Computed values

Q: What does GFN1-xTB (tight binding) give for Ga₃BP₄ (space group #115) ((001) biaxial strain, ε = +1.5%)?
A: The strain energy per atom is 3.549 meV per atom and the average in-plane stress (tensile positive) is 1.867 GPa.

Q: What does bond-order (force field) give for ZnCd₃Te₄ (space group #38) (ε_[100] = +3%, uniaxial)?
A: The strain energy per atom is 4.073 meV per atom and the uniaxial stress (+ tensile, − compressive) is 1.358 GPa.

Q: What does r²SCAN give for InScN₂ (space group #115) (ε_[001] = -0.75%, uniaxial)?
A: The strain energy per atom is 0.214 meV per atom and the uniaxial stress (+ tensile, − compressive) is -0.537 GPa.

Task: estimate the PBEsol result for BiLaNa₂TeS₃ (space group #6) (+1% strain along [001], no Poisson relaxation).
Answer: strain energy per atom 0.584 meV per atom and uniaxial stress (+ tensile, − compressive) 0.710 GPa